At the LDA level, Hf2WAlGa2 in C2/m (remark: doubtful: it includes the strain energy of another functional's geometry) shows an alloy formation enthalpy from the R-3m parent compounds Hf2WAl3 and Hf2WGa3 of -6.433 meV/atom.